First-principles data

formula & symmetry & theory & density of states N(E) averaged over approximately E$_F$ ± 0.2 eV [states/eV per atom] & spin polarisation of the electronic states near the Fermi level [%] & maximum local spin moment [μ_B] \\
\hline
BaNbMnBi$_2$ & #119 & MS2 & 0.494 & -56.70 & 3.534 \\